We ran DFT (LDA) on the (010) surface of WMo2 (Fmmm) (4.4 Å film) and found that its work function is 4.74 eV.
When the (001) surface of Zn2C (P42/mnm) (4.9 Å film) is calculated with optB86b-vdW, the work function is 4.64 eV.
We ran DFT-PBEsol on the (11-20) surface of MgReN2 (P63/mmc) (7.2 Å film) and found that its work function is 4.25 eV.
We ran DFT-PBEsol on a (10-10)-oriented film of ZrN (about 8 Å thick, with Ta for the outermost Zr) and found that its work function is 3.83 eV.
When the (10-10) surface of Zr2CN (R-3m) (3.8 Å film) is calculated with DFT (r2SCAN), the work function is 2.43 eV.
When a (001) film of Ta2VC3 (about 14 Å thick ({110} on the underlying cubic axes), with Nb for the outermost Ta) is calculated with optB88-vdW, the work function is 4.06 eV.
When the (100) surface of NbAs2 (C2/m) (16.3 Å film) is calculated with DFT-PBE, the work function is 4.62 eV.
When the (100) surface of NdAu2Si2 (I4/mmm) (4.3 Å film) is calculated with DFT (r2SCAN) (remark: not the ground state), the work function is 4.18 eV.